DFT-LDA predicts that cubic CrAu3 [Pm-3m, cubic] (+1% isotropic strain within the (001) plane) has a mean in-plane stress, positive in tension of 0.968 GPa. DFT (PBEsol) gives D019 Fe3Ga (-1.5% isotropic strain within the (0001) plane) a mean in-plane stress, positive in tension of -6.097 GPa. r2SCAN meta-GGA gives monoclinic In2Al4PSb5 [Cm, monoclinic] ((001) biaxial strain, ε_∥ = -3.6%, ε_⊥ = 0) a mean in-plane stress, positive in tension of -5.714 GPa. r2SCAN meta-GGA predicts that trigonal Li14MnCuO9 [P3, trigonal] (+1% isotropic strain within the (0001) plane) has a mean in-plane stress, positive in tension of 1.552 GPa.